Calculated properties

* amorphous InGaZnO4 (cooled at 270 K/ps), In atom (bonded to 4 O and 1 H; to 5 O without the defect; 2.19 Å from the defect) at an O vacancy holding two H (charge +2; as one H on metal and a hydroxyl; the missing O was bonded to 2 In, 1 Ga and 1 Zn; nearest metals Ga at 1.7 Å, Zn at 2.2 Å, In at 2.3 Å, In at 2.3 Å and In at 3.7 Å): HSE06 on r²SCAN geometries (remark: such values missed their lab check, which had only other elements; a learned potential made the glass; the sign means little, as η is near 1) C_Q(¹¹⁵In) -107 MHz